Simulation summary

HSE06 run on La6InSn2 in P-62m finished: mean density of states in a window of roughly ±0.2 eV centred on E_F = 0.923 states/eV per atom